ordered Mg$_{0.5}$Zn$_{0.5}$Se (No. 8) / PET-MAD-S 1.6 (machine-learned potential) / relative energy vs. Pmc21 ordering 5.852 meV atom⁻¹
Mg$_{2}$Ca$_{2}$SiGe (No. 11) / r2SCAN meta-GGA / relative energy vs. Pmc21 ordering 0.037 meV atom⁻¹
ordered Mg$_{0.5}$Cd$_{0.5}$S (No. 8) / HSE06 hybrid DFT / relative energy vs. Pmc21 ordering 2.704 meV atom⁻¹
ordered InAs$_{0.5}$Sb$_{0.5}$ (No. 1) / HSE06 hybrid DFT (remark: doubtful: it includes the strain energy of another functional's geometry) / relative energy vs. Pmc21 ordering 8.341 meV atom⁻¹